With r2SCAN with HSE06 band edges, we obtain for O vacancy in RbZn2(BO3)Cl2 in R32 (in the growth that favours it most) (remark: further charges may be stable) a formation energy in the +2 charge state with the Fermi level at the valence band maximum of -2.39 eV, a formation energy in the +1 charge state with the Fermi level at the valence band maximum of 0.19 eV and a formation energy in the 0 charge state with the Fermi level at the valence band maximum of 2.09 eV.

With r²SCAN, we obtain for the vanadium monoarsenide (010) surface in Cmcm (As-terminated, with 2 V beneath) a V magnetic moment (topmost sites, within atomic spheres) of 1.69 μB.

Calculations on La on Al's site next to interstitial Cu in alpha-Al2O3 in R-3c with r²SCAN yield a binding energy E_b for La_{Al}^{0} + Cu_{i}^{3+} ⇌ (La_{Al}–Cu_{i})^{3+} (positive means attraction) of 0.42 eV and a binding energy E_b for La_{Al}^{0} + Cu_{i}^{+} ⇌ (La_{Al}–Cu_{i})^{+} (positive means attraction) of 0.34 eV.

With r²SCAN, we obtain for the Pt2K3O4 (010) surface in Cmcm (K-terminated, with 2 K beneath) a surface energy of 0.4 J/m².

Calculations on a germanium–fluorine defect pair (Ge_{Si}–F_{i}) in 4H-carborundum in P6_3mc with HSE yield a M_tot (q = +1) of 0 μB and a M_tot (q = -1) of 0 μB.

Calculations on a gallium–fluorine defect pair (Ga_{Zr}–F_{i}) in monoclinic zirconium(IV) oxide with r²SCAN (remark: Ga_Zr–F_i(+1) can rearrange into a lower defect; a lower state of Ga_Zr–F_i(+1) may be missing) yield a (+/0) CTL above the VBM of -0.04 eV.

Calculations on Ti vacancy in SrTiO3 in R-3c with r2SCAN with HSE06 band edges (remark: further charges may be stable; By its imaginary polar vibration the perfect crystal would distort at 0 K, and these numbers are for the undistorted form) yield a 0–0 transition energy for electron capture starting from charge state +1 of 2.27 eV, a structural relaxation energy after a defect of charge +1 captures an electron of 1.12 eV, a mean phonon energy E_ph for capture of an electron by the +1 charge state of 95 meV, a Huang–Rhys factor (lower bound) for electron capture in the +1 charge state of 11.8, a classical barrier for nonradiative electron capture in the +1 charge state of 0.29 eV and a peak emission energy E_em for electron capture at charge +1 (if radiative) of 1.15 eV.

Calculations on interstitial Li in YPS4 in I41/acd (in the growth that favours it most) with r2SCAN with HSE06 band edges (remark: further charges may be stable) yield a formation energy in the +1 charge state with the Fermi level at the valence band maximum of -1.09 eV.